DFT results

Calculations on the Ca2CdSb2 (110) surface (Pnma) (film thickness 7.7 Å) with r2SCAN+rVV10 (remark: doubtful: it includes the strain energy of another functional's geometry) yield a specific surface energy of 0.93 J/m2.
Calculations on the LaHg2 (11-20) surface (P6/mmm) (film thickness 12.5 Å) with rev-vdW-DF2 (remark: doubtful: it includes the strain energy of another functional's geometry) yield a specific surface energy of 0.95 J/m2.
With HSE06, we obtain for the (010) surface of Ta3W2C5 (Immm) (4.4 Å film) (remark: doubtful: it includes the strain energy of another functional's geometry) a specific surface energy of 1.57 J/m2.
With r2SCAN+D3(BJ)-ATM, we obtain for the Au2In (101) surface (I4/mcm) (film thickness 6.8 Å) a specific surface energy of 0.83 J/m2.
Calculations on the (001) surface of Sr2Ag (Pnma) (11.1 Å film) with vdW-DF3-opt1 (remark: doubtful: it includes the strain energy of another functional's geometry) yield a specific surface energy of 0.53 J/m2.
With PBEsol, we obtain for the Hf2ZrNbN4 (100) surface (I-4m2) (film thickness 4.5 Å) a specific surface energy of 1.57 J/m2.
Calculations on the MgLa2SiO6 (100) surface (I4/m) (film thickness 10.7 Å) with optPBE-vdW (remark: doubtful: it includes the strain energy of another functional's geometry) yield a specific surface energy of 1.30 J/m2.
With HSE06, we obtain for the Co4PdNi (11-20) surface (P-6m2) (film thickness 3.8 Å) (remark: doubtful: it includes the strain energy of another functional's geometry) a specific surface energy of 1.67 J/m2.
Calculations on the (001) surface of Cs2Po5 (C2/m) (5.3 Å film) with HSEsol (remark: doubtful: it includes the strain energy of another functional's geometry) yield a specific surface energy of 0.17 J/m2.
With PET-OMat-S+D3(BJ) (machine-learned potential), we obtain for the (100) surface of KNaCdSnS4 (I-4) (13.9 Å film) a specific surface energy of 0.42 J/m2.
With r2SCAN, we obtain for the Zn2GaNO2 (100) surface (Cmc21) (film thickness 14.4 Å) a specific surface energy of 0.96 J/m2.
Calculations on the Ag4SbSe4 (110) surface (C2/m) (film thickness 11.0 Å) with LDA (remark: doubtful: it includes the strain energy of another functional's geometry) yield a specific surface energy of 0.33 J/m2.
With HISS+SOC, we obtain for the TiPd2In (110) surface (Fm-3m) (film thickness 6.7 Å) (remark: doubtful: it includes the strain energy of another functional's geometry) a specific surface energy of 1.47 J/m2.
With mBEEF, we obtain for the Li4BaAs2 (11-20) surface (R-3m) (film thickness 11.1 Å) (remark: doubtful: it includes the strain energy of another functional's geometry) a specific surface energy of 0.71 J/m2.
Calculations on the (110) surface of GdHg (Pm-3m) (13.1 Å film) with PBEsol yield a specific surface energy of 0.95 J/m2.
With r2SCAN, we obtain for the (101) surface of Ca5Mg4Y (P4/mmm) (11.4 Å film) a specific surface energy of 0.71 J/m2.
With PBEsol, we obtain for the Sn2BiSbSe5 (010) surface (Cm) (film thickness 5.8 Å) a specific surface energy of 0.15 J/m2.
With r2SCAN, we obtain for the Nb8In (100) surface (I4/mmm) (film thickness 19.7 Å) a specific surface energy of 2.59 J/m2.
With MACE-MPA-0 (machine-learned potential), we obtain for the Ti2NiAs (010) surface (P21/m) (film thickness 7.1 Å) a specific surface energy of 1.70 J/m2.
Calculations on the CsRbOsO4 (100) surface (I-4) (film thickness 16.6 Å) with LDA (remark: doubtful: it includes the strain energy of another functional's geometry) yield a specific surface energy of 0.18 J/m2.
With r2SCAN, we obtain for the VIr8 (110) surface (I4/mmm) (film thickness 11.4 Å) a specific surface energy of 3.02 J/m2.
Calculations on the Ti2MoCu (110) surface (Fm-3m) (film thickness 6.5 Å) with HSE06 (remark: doubtful: it includes the strain energy of another functional's geometry) yield a specific surface energy of 2.23 J/m2.
With HSE06, we obtain for the Cu8Se (100) surface (I4/mmm) (film thickness 7.8 Å) (remark: doubtful: it includes the strain energy of another functional's geometry) a specific surface energy of 1.01 J/m2.
With PBEsol, we obtain for the Pb2CGe (11-20) surface (R3m) (film thickness 6.1 Å) a specific surface energy of -0.14 J/m2.